ScNbO4 (Cmmm), -0.75% uniaxial strain along [100]
functional: PBE
lowest zone-center optical phonon frequency (negative if imaginary): -157.8 cm-1

ordered Sn₀.₅Ge₀.₅Te, 2D sheet
functional: HSEsol
remark: doubtful
CBM depth below vacuum: 3.59 eV

ordered ZnSi₀.₅Ge₀.₅N₂ (Pc), under biaxial strain of +2% in the (001) plane, other dimensions fixed
functional: LDA
computed electronic band gap: 2.59 eV

ordered Sn₀.₂₅Si₀.₇₅ (P-4m2), ε_biax = +1.5% in the (001) plane
functional: PBE
remark: without LO-TO splitting
top zone-centre optical mode: 428 cm-1